| crystal | case | functional | remark | calculated energy gap change of the dopant-free host with an equal number of holes in a homogeneous neutralizing background [eV] |
|---|---|---|---|---|
| 2H-phase MoTe2 (P63/mmc) with 12.5% substitution of Nb for Mo (dopant density 1.6×10²¹ cm⁻³) | ordered uncharged dopants in a bulk layered crystal, r2SCAN+rVV10-optimized lattice of the undoped material, spin-orbit effects ignored | r²SCAN on r²SCAN+rVV10 geometries | the same calculation in HSE06 missed its lab check | 0.011 |